Computed values

At the BEEF-vdW on rev-vdW-DF2 geometries level, an ordered monolayer of the phosphonic acid C8H19O3P (R-PO(OH)2 → RPO3* + H2, R = octyl) on clean Cu(100) single-crystal surface (3.94 molecules per nm², 1 per cell) (remark: this kind of calculation missed its lab check; such changes were mostly too negative) shows a change in work function on coating of 0.15 eV.